{"compound": "NaSrFe2O6", "space_group": "P4/mmm", "method": "r²SCAN+U", "maximum local magnetic moment [μ_B]": 3.27, "magnetic polarization J [T]": 0.87, "magnitude of the spin polarization at the Fermi level [%]": 38, "magnetic energy difference ΔE = E_other − EFM (lowest-energy other order) [meV per magnetic atom]": 57}
{"compound": "SrBiO3", "space_group": "P21/c", "method": "r²SCAN+D3", "mass per unit volume [g/cm^3]": 7.47, "energy relative to competing phases [meV per atom]": -12}
{"compound": "Hf2BI", "space_group": "P63/mmc", "method": "r2SCAN", "magnetic moment [μB/atom]": 0.00}
{"compound": "YbLuGa₄Al₂", "space_group": "P4/mmm, tetragonal", "method": "r2SCAN", "mass per unit volume [g/cm^3]": 7.84, "atomisation energy per atom [eV atom⁻¹]": 3.58, "DOS(EF) [per eV per atom]": 0.331}
{"compound": "CaIr4Zn2As2", "space_group": "I4/mmm", "method": "r2SCAN", "enthalpy of formation [eV atom⁻¹]": -0.48}
{"compound": "Na₆Ni₃O₁₀", "space_group": "C2/m, monoclinic", "method": "r2SCAN", "computed energy band gap [eV]": 0.00}
{"compound": "CsVTe₂", "space_group": "C2/c, monoclinic", "method": "r²SCAN+rVV10", "enthalpy of formation [eV atom⁻¹]": -0.82}
{"compound": "Ba2Mn2As2O", "space_group": "C2/m", "method": "r2SCAN", "computed energy band gap [eV]": 1.16}
{"compound": "Ba₃WB₂O₉", "space_group": "Cm, monoclinic", "method": "r2SCAN", "enthalpy of formation [eV atom⁻¹]": -2.90}
{"compound": "TbIn₄Te₅", "space_group": "R3̄m, rhombohedral", "method": "r²SCAN+rVV10", "enthalpy of formation [eV atom⁻¹]": -0.67}
{"compound": "BaBiO(BO₃)", "space_group": "P2₁/m, monoclinic", "method": "r2SCAN", "V/N [Å³/atom]": 17.1}
{"compound": "YO(OH)", "space_group": "Pca21", "method": "PBE", "enthalpy of formation [eV atom⁻¹]": -2.62}